Formula; Symmetry; Case; Theory; Result
AgAlSSe; Cc; ε_biax = +0.75% in the (010) plane; MACE-MPA-0 (machine-learned potential); "strain energy per atom 0.658 meV/atom; average in-plane stress (σxx + σyy)/2 (tensile > 0) 0.595 GPa"
HfZrTi2O8; P-4m2; ε_biax = -1.6% in the (110) plane; GGA-PBEsol; "strain energy per atom 4.215 meV/atom; average in-plane stress (σxx + σyy)/2 (tensile > 0) -3.168 GPa"
SnSi7; Pm; -1% biaxial strain in the (001) plane; GFN1-xTB (tight binding); "strain energy per atom 1.764 meV/atom; average in-plane stress (σxx + σyy)/2 (tensile > 0) -1.230 GPa"
Cs2Cd2Cl3Br3; P-6m2; (10-10) biaxial strain, ε∥ = +3%, ε⊥ = 0; GGA-PBE; "strain energy per atom 4.412 meV/atom; average in-plane stress (σxx + σyy)/2 (tensile > 0) 0.753 GPa"
ordered Mo0.5W0.5O3; P4mm; ε_biax = -2.4% in the (001) plane; SevenNet-0 (machine-learned potential); "strain energy per atom 21.03 meV/atom; average in-plane stress (σxx + σyy)/2 (tensile > 0) -9.133 GPa"
CuZr; Cm; under uniaxial strain of +2.4% in the [100] direction; MACE-MPA-0 (machine-learned potential); "strain energy per atom 1.462 meV/atom; uniaxial tensile stress (negative in compression) 1.105 GPa"
Ba2TiSnO6; P4/mmm; ε_biax = -1% in the (001) plane; AM05; "strain energy per atom 3.042 meV/atom; average in-plane stress (σxx + σyy)/2 (tensile > 0) -3.378 GPa"
Ti2CuAl; P4/mmm; [001], [110] shear strain component = +1.8%; EAM (force field); "strain energy per atom 0.742 meV/atom; shearing stress 0.824 GPa"